First-principles data

Within PET-MAD-S 1.6 (machine-learned potential), Li4RaSb2 in R-3m (under biaxial strain of +0.5% in the (0001) plane) is found to have a lowest zone-center optical phonon frequency (negative if imaginary) of 44.61 cm^-1.
Ta2O5 (ditantalum pentoxide) in Pmmn (at p = 10 GPa) was studied in DFT (PBEsol), where its lowest zone-center optical phonon frequency (negative if imaginary) equals -74.89 cm^-1.
NaLi2As in R3m was studied in DFT (PBEsol), where its lowest zone-center optical phonon frequency (negative if imaginary) equals 103.4 cm^-1, its lattice thermal conductivity (κxx + κyy + κzz)/3 at 300 K equals 2.183 W m⁻¹ K⁻¹, its κph(300 K) perpendicular to the c axis equals 2.573 W m⁻¹ K⁻¹, its lattice thermal conductivity κL along c at 300 K equals 1.402 W m⁻¹ K⁻¹ and its κl,avg (300 K, no isotope scattering) equals 2.187 W m⁻¹ K⁻¹.
CuTlTe2 in I-42d (-1% biaxial strain in the (001) plane) was studied in PET-MAD-S 1.6 (machine-learned potential), where its lowest zone-center optical phonon frequency (negative if imaginary) equals 42.86 cm^-1.